First-principles data

According to scalar-relativistic r2SCAN, a pair of neutral Mg and Pt atoms in vacuum (lowest of the calculated electronic states) has an energy of the second-lowest electron configuration found relative to the lowest at r = 0.25 Å of 0.97 eV, an energy of the second-lowest electron configuration found relative to the lowest at r = 0.3 Å of 0.02 eV, an energy of the second-lowest electron configuration found relative to the lowest at r = 0.35 Å of 0.98 eV, an energy of the second-lowest electron configuration found relative to the lowest at r = 0.4 Å of 0.47 eV, an energy of the second-lowest electron configuration found relative to the lowest at r = 0.45 Å of 0.32 eV and an energy of the second-lowest electron configuration found relative to the lowest at r = 0.5 Å of 0.25 eV.
According to scalar-relativistic r2SCAN, a pair of neutral Ca and Zn atoms in vacuum (lowest of the calculated electronic states) has an energy of the second-lowest electron configuration found relative to the lowest at r = 2.8 Å of 0.32 eV, an energy of the second-lowest electron configuration found relative to the lowest at r = 3 Å of 0.54 eV and an energy of the second-lowest electron configuration found relative to the lowest at r = 3.25 Å of 0.76 eV.
At the scalar-relativistic r2SCAN level, a pair of neutral V and Tl atoms in vacuum (lowest of the calculated electronic states) shows an energy of the second-lowest electron configuration found relative to the lowest at r = 0.4 Å of 0.58 eV, an energy of the second-lowest electron configuration found relative to the lowest at r = 0.45 Å of 0.39 eV, an energy of the second-lowest electron configuration found relative to the lowest at r = 0.5 Å of 0.32 eV, an energy of the second-lowest electron configuration found relative to the lowest at r = 0.8 Å of 0.45 eV, an energy of the second-lowest electron configuration found relative to the lowest at r = 0.9 Å of 0.24 eV and an energy of the second-lowest electron configuration found relative to the lowest at r = 1 Å of 0.01 eV.
According to scalar-relativistic r2SCAN, an isolated pair of neutral Be and Hg atoms (lowest electronic state found) has an energy of the second-lowest electron configuration found relative to the lowest at r = 1.3 Å of 0.25 eV, an energy of the second-lowest electron configuration found relative to the lowest at r = 1.4 Å of 0.18 eV, an energy of the second-lowest electron configuration found relative to the lowest at r = 1.5 Å of 0.08 eV, an energy of the second-lowest electron configuration found relative to the lowest at r = 1.6 Å of 0.04 eV, an energy of the second-lowest electron configuration found relative to the lowest at r = 1.8 Å of 0.32 eV and an energy of the second-lowest electron configuration found relative to the lowest at r = 2 Å of 0.63 eV.
According to scalar-relativistic r2SCAN, a pair of neutral B and V atoms in vacuum (lowest of the calculated electronic states) has an energy of the second-lowest electron configuration found relative to the lowest at r = 0.1 Å of 0.18 eV, an energy of the second-lowest electron configuration found relative to the lowest at r = 0.125 Å of 0.25 eV, an energy of the second-lowest electron configuration found relative to the lowest at r = 0.15 Å of 0.76 eV, an energy of the second-lowest electron configuration found relative to the lowest at r = 0.45 Å of 0.98 eV, an energy of the second-lowest electron configuration found relative to the lowest at r = 0.5 Å of 0.92 eV and an energy of the second-lowest electron configuration found relative to the lowest at r = 0.6 Å of 0.86 eV.
At the scalar-relativistic r2SCAN level, an isolated pair of neutral Zn and Ta atoms (lowest electronic state found) shows an energy of the second-lowest electron configuration found relative to the lowest at r = 1.1 Å of 0.34 eV, an energy of the second-lowest electron configuration found relative to the lowest at r = 1.2 Å of 0.40 eV, an energy of the second-lowest electron configuration found relative to the lowest at r = 1.3 Å of 0.42 eV, an energy of the second-lowest electron configuration found relative to the lowest at r = 1.4 Å of 0.37 eV, an energy of the second-lowest electron configuration found relative to the lowest at r = 1.5 Å of 0.29 eV and an energy of the second-lowest electron configuration found relative to the lowest at r = 1.6 Å of 0.25 eV.
According to scalar-relativistic r2SCAN, a pair of neutral O and Ti atoms in vacuum (lowest of the calculated electronic states) has an energy of the second-lowest electron configuration found relative to the lowest at r = 1.3 Å of 0.30 eV and an energy of the second-lowest electron configuration found relative to the lowest at r = 1.4 Å of 0.35 eV.
At the scalar-relativistic r2SCAN level, an isolated pair of neutral K and Fe atoms (lowest electronic state found) shows an energy of the second-lowest electron configuration found relative to the lowest at r = 1.2 Å of 0.81 eV, an energy of the second-lowest electron configuration found relative to the lowest at r = 1.5 Å of 0.55 eV, an energy of the second-lowest electron configuration found relative to the lowest at r = 1.6 Å of 0.13 eV, an energy of the second-lowest electron configuration found relative to the lowest at r = 1.8 Å of 0.22 eV, an energy of the second-lowest electron configuration found relative to the lowest at r = 2 Å of 0.23 eV and an energy of the second-lowest electron configuration found relative to the lowest at r = 2.2 Å of 0.17 eV.
According to scalar-relativistic r2SCAN, an isolated pair of neutral Cl and Ar atoms (lowest electronic state found) has an energy of the second-lowest electron configuration found relative to the lowest at r = 0.45 Å of 0.60 eV, an energy of the second-lowest electron configuration found relative to the lowest at r = 0.7 Å of 0.64 eV, an energy of the second-lowest electron configuration found relative to the lowest at r = 0.8 Å of 0.15 eV, an energy of the second-lowest electron configuration found relative to the lowest at r = 0.9 Å of 0.69 eV, an energy of the second-lowest electron configuration found relative to the lowest at r = 1 Å of 0.29 eV and an energy of the second-lowest electron configuration found relative to the lowest at r = 1.1 Å of 0.75 eV.
At the scalar-relativistic r2SCAN level, an isolated pair of neutral Ne and Y atoms (lowest electronic state found) shows an energy of the second-lowest electron configuration found relative to the lowest at r = 1.1 Å of 0.61 eV, an energy of the second-lowest electron configuration found relative to the lowest at r = 1.2 Å of 0.84 eV, an energy of the second-lowest electron configuration found relative to the lowest at r = 1.3 Å of 0.94 eV, an energy of the second-lowest electron configuration found relative to the lowest at r = 1.4 Å of 0.91 eV, an energy of the second-lowest electron configuration found relative to the lowest at r = 1.5 Å of 0.75 eV and an energy of the second-lowest electron configuration found relative to the lowest at r = 1.6 Å of 0.57 eV.
At the scalar-relativistic r2SCAN level, a pair of neutral H and Pb atoms in vacuum (lowest of the calculated electronic states) shows an energy of the second-lowest electron configuration found relative to the lowest at r = 0.9 Å of 0.09 eV, an energy of the second-lowest electron configuration found relative to the lowest at r = 1 Å of 0.50 eV and an energy of the second-lowest electron configuration found relative to the lowest at r = 1.1 Å of 0.88 eV.
According to scalar-relativistic r2SCAN, a pair of neutral H and Ga atoms in vacuum (lowest of the calculated electronic states) has an energy of the second-lowest electron configuration found relative to the lowest at r = 0.25 Å of 0.55 eV, an energy of the second-lowest electron configuration found relative to the lowest at r = 0.3 Å of 0.61 eV, an energy of the second-lowest electron configuration found relative to the lowest at r = 0.35 Å of 0.66 eV, an energy of the second-lowest electron configuration found relative to the lowest at r = 0.4 Å of 0.71 eV, an energy of the second-lowest electron configuration found relative to the lowest at r = 0.45 Å of 0.63 eV and an energy of the second-lowest electron configuration found relative to the lowest at r = 0.5 Å of 0.51 eV.
At the scalar-relativistic r2SCAN level, a pair of neutral Co and Xe atoms in vacuum (lowest of the calculated electronic states) shows an energy of the second-lowest electron configuration found relative to the lowest at r = 0.35 Å of 0.06 eV, an energy of the second-lowest electron configuration found relative to the lowest at r = 0.45 Å of 0.30 eV, an energy of the second-lowest electron configuration found relative to the lowest at r = 0.5 Å of 0.35 eV, an energy of the second-lowest electron configuration found relative to the lowest at r = 0.6 Å of 0.98 eV, an energy of the second-lowest electron configuration found relative to the lowest at r = 1.2 Å of 0.30 eV and an energy of the second-lowest electron configuration found relative to the lowest at r = 1.3 Å of 0.23 eV.
According to scalar-relativistic r2SCAN, a pair of neutral Kr and Nb atoms in vacuum (lowest of the calculated electronic states) has an energy of the second-lowest electron configuration found relative to the lowest at r = 0.3 Å of 0.28 eV, an energy of the second-lowest electron configuration found relative to the lowest at r = 0.45 Å of 0.26 eV, an energy of the second-lowest electron configuration found relative to the lowest at r = 0.6 Å of 0.11 eV, an energy of the second-lowest electron configuration found relative to the lowest at r = 0.7 Å of 0.02 eV, an energy of the second-lowest electron configuration found relative to the lowest at r = 0.8 Å of 0.47 eV and an energy of the second-lowest electron configuration found relative to the lowest at r = 0.9 Å of 0.64 eV.
At the scalar-relativistic r2SCAN level, a pair of neutral Be and Cd atoms in vacuum (lowest of the calculated electronic states) shows an energy of the second-lowest electron configuration found relative to the lowest at r = 0.7 Å of 0.08 eV, an energy of the second-lowest electron configuration found relative to the lowest at r = 0.8 Å of 0.42 eV, an energy of the second-lowest electron configuration found relative to the lowest at r = 0.9 Å of 0.55 eV, an energy of the second-lowest electron configuration found relative to the lowest at r = 1 Å of 0.59 eV, an energy of the second-lowest electron configuration found relative to the lowest at r = 1.1 Å of 0.63 eV and an energy of the second-lowest electron configuration found relative to the lowest at r = 1.2 Å of 0.68 eV.
According to scalar-relativistic r2SCAN, an isolated pair of neutral Zr and Ba atoms (lowest electronic state found) has an energy of the second-lowest electron configuration found relative to the lowest at r = 1.2 Å of 0.81 eV, an energy of the second-lowest electron configuration found relative to the lowest at r = 1.3 Å of 0.77 eV, an energy of the second-lowest electron configuration found relative to the lowest at r = 1.4 Å of 0.73 eV, an energy of the second-lowest electron configuration found relative to the lowest at r = 1.5 Å of 0.89 eV, an energy of the second-lowest electron configuration found relative to the lowest at r = 1.6 Å of 0.84 eV and an energy of the second-lowest electron configuration found relative to the lowest at r = 1.8 Å of 0.43 eV.
According to scalar-relativistic r2SCAN, a pair of neutral As and I atoms in vacuum (lowest of the calculated electronic states) has an energy of the second-lowest electron configuration found relative to the lowest at r = 0.3 Å of 0.05 eV, an energy of the second-lowest electron configuration found relative to the lowest at r = 0.35 Å of 0.59 eV, an energy of the second-lowest electron configuration found relative to the lowest at r = 0.4 Å of 0.56 eV, an energy of the second-lowest electron configuration found relative to the lowest at r = 0.45 Å of 0.37 eV, an energy of the second-lowest electron configuration found relative to the lowest at r = 0.5 Å of 0.70 eV and an energy of the second-lowest electron configuration found relative to the lowest at r = 0.6 Å of 0.20 eV.
According to scalar-relativistic r2SCAN, a pair of neutral Be and Xe atoms in vacuum (lowest of the calculated electronic states) has an energy of the second-lowest electron configuration found relative to the lowest at r = 2.2 Å of 0.67 eV.
According to scalar-relativistic r2SCAN, a pair of neutral Y and Zr atoms in vacuum (lowest of the calculated electronic states) has an energy of the second-lowest electron configuration found relative to the lowest at r = 1.8 Å of 0.39 eV, an energy of the second-lowest electron configuration found relative to the lowest at r = 2 Å of 0.10 eV, an energy of the second-lowest electron configuration found relative to the lowest at r = 2.2 Å of 0.10 eV and an energy of the second-lowest electron configuration found relative to the lowest at r = 2.4 Å of 0.01 eV.
At the scalar-relativistic r2SCAN level, a pair of neutral Be and Ti atoms in vacuum (lowest of the calculated electronic states) shows an energy of the second-lowest electron configuration found relative to the lowest at r = 1.3 Å of 0.83 eV, an energy of the second-lowest electron configuration found relative to the lowest at r = 1.4 Å of 0.40 eV, an energy of the second-lowest electron configuration found relative to the lowest at r = 1.6 Å of 0.32 eV, an energy of the second-lowest electron configuration found relative to the lowest at r = 1.8 Å of 0.52 eV, an energy of the second-lowest electron configuration found relative to the lowest at r = 2 Å of 0.02 eV and an energy of the second-lowest electron configuration found relative to the lowest at r = 2.2 Å of 0.14 eV.
At the scalar-relativistic r2SCAN level, an isolated pair of neutral Ne and Lu atoms (lowest electronic state found) shows an energy of the second-lowest electron configuration found relative to the lowest at r = 0.35 Å of 0.59 eV, an energy of the second-lowest electron configuration found relative to the lowest at r = 0.7 Å of 0.17 eV, an energy of the second-lowest electron configuration found relative to the lowest at r = 0.9 Å of 0.18 eV, an energy of the second-lowest electron configuration found relative to the lowest at r = 1 Å of 0.97 eV, an energy of the second-lowest electron configuration found relative to the lowest at r = 1.1 Å of 0.83 eV and an energy of the second-lowest electron configuration found relative to the lowest at r = 1.2 Å of 0.73 eV.
At the scalar-relativistic r2SCAN level, an isolated pair of neutral Na and Ar atoms (lowest electronic state found) shows an energy of the second-lowest electron configuration found relative to the lowest at r = 0.125 Å of 0.68 eV, an energy of the second-lowest electron configuration found relative to the lowest at r = 0.2 Å of 0.98 eV, an energy of the second-lowest electron configuration found relative to the lowest at r = 0.25 Å of 0.61 eV, an energy of the second-lowest electron configuration found relative to the lowest at r = 0.35 Å of 0.38 eV, an energy of the second-lowest electron configuration found relative to the lowest at r = 0.45 Å of 0.40 eV and an energy of the second-lowest electron configuration found relative to the lowest at r = 0.5 Å of 0.53 eV.
According to scalar-relativistic r2SCAN, a pair of neutral Mn and La atoms in vacuum (lowest of the calculated electronic states) has an energy of the second-lowest electron configuration found relative to the lowest at r = 1.5 Å of 0.33 eV, an energy of the second-lowest electron configuration found relative to the lowest at r = 1.6 Å of 0.17 eV and an energy of the second-lowest electron configuration found relative to the lowest at r = 2 Å of 0.14 eV.
According to scalar-relativistic r2SCAN, the Sc–Sc pair (neutral atoms, isolated) (lowest of the calculated electronic states) has an energy of the second-lowest electron configuration found relative to the lowest at r = 1.8 Å of 0.03 eV, an energy of the second-lowest electron configuration found relative to the lowest at r = 2 Å of 0.08 eV and an energy of the second-lowest electron configuration found relative to the lowest at r = 2.2 Å of 0.16 eV.
At the scalar-relativistic r2SCAN level, a pair of neutral N and Bi atoms in vacuum (lowest of the calculated electronic states) shows an energy of the second-lowest electron configuration found relative to the lowest at r = 0.2 Å of 0.02 eV, an energy of the second-lowest electron configuration found relative to the lowest at r = 0.25 Å of 0.08 eV, an energy of the second-lowest electron configuration found relative to the lowest at r = 0.3 Å of 0.18 eV, an energy of the second-lowest electron configuration found relative to the lowest at r = 0.35 Å of 0.65 eV, an energy of the second-lowest electron configuration found relative to the lowest at r = 0.4 Å of 0.63 eV and an energy of the second-lowest electron configuration found relative to the lowest at r = 0.45 Å of 0.40 eV.
According to scalar-relativistic r2SCAN, a pair of neutral Li and Tl atoms in vacuum (lowest of the calculated electronic states) has an energy of the second-lowest electron configuration found relative to the lowest at r = 1.8 Å of 0.19 eV, an energy of the second-lowest electron configuration found relative to the lowest at r = 2 Å of 0.17 eV, an energy of the second-lowest electron configuration found relative to the lowest at r = 2.2 Å of 0.47 eV and an energy of the second-lowest electron configuration found relative to the lowest at r = 2.4 Å of 0.28 eV.
At the scalar-relativistic r2SCAN level, an isolated pair of neutral Rh and Cd atoms (lowest electronic state found) shows an energy of the second-lowest electron configuration found relative to the lowest at r = 2.4 Å of 0.21 eV.
According to scalar-relativistic r2SCAN, a pair of neutral Se and Ag atoms in vacuum (lowest of the calculated electronic states) has an energy of the second-lowest electron configuration found relative to the lowest at r = 1.4 Å of 0.80 eV and an energy of the second-lowest electron configuration found relative to the lowest at r = 1.5 Å of 0.95 eV.
According to scalar-relativistic r2SCAN, a pair of neutral P and Cr atoms in vacuum (lowest of the calculated electronic states) has an energy of the second-lowest electron configuration found relative to the lowest at r = 0.2 Å of 0.70 eV, an energy of the second-lowest electron configuration found relative to the lowest at r = 0.5 Å of 0.17 eV, an energy of the second-lowest electron configuration found relative to the lowest at r = 0.6 Å of 0.85 eV, an energy of the second-lowest electron configuration found relative to the lowest at r = 0.7 Å of 0.06 eV, an energy of the second-lowest electron configuration found relative to the lowest at r = 0.8 Å of 0.08 eV and an energy of the second-lowest electron configuration found relative to the lowest at r = 0.9 Å of 0.01 eV.
At the scalar-relativistic r2SCAN level, a pair of neutral Ar and Pd atoms in vacuum (lowest of the calculated electronic states) shows an energy of the second-lowest electron configuration found relative to the lowest at r = 0.25 Å of 0.40 eV, an energy of the second-lowest electron configuration found relative to the lowest at r = 0.3 Å of 0.71 eV and an energy of the second-lowest electron configuration found relative to the lowest at r = 0.4 Å of 0.14 eV.
According to scalar-relativistic r2SCAN, a pair of neutral Co and Se atoms in vacuum (lowest of the calculated electronic states) has an energy of the second-lowest electron configuration found relative to the lowest at r = 1 Å of 0.20 eV, an energy of the second-lowest electron configuration found relative to the lowest at r = 1.1 Å of 0.98 eV, an energy of the second-lowest electron configuration found relative to the lowest at r = 1.2 Å of 0.18 eV, an energy of the second-lowest electron configuration found relative to the lowest at r = 1.3 Å of 0.09 eV, an energy of the second-lowest electron configuration found relative to the lowest at r = 1.4 Å of 0.31 eV and an energy of the second-lowest electron configuration found relative to the lowest at r = 1.5 Å of 0.62 eV.
At the scalar-relativistic r2SCAN level, an isolated pair of neutral Rb and Y atoms (lowest electronic state found) shows an energy of the second-lowest electron configuration found relative to the lowest at r = 3 Å of 0.40 eV and an energy of the second-lowest electron configuration found relative to the lowest at r = 3.25 Å of 0.27 eV.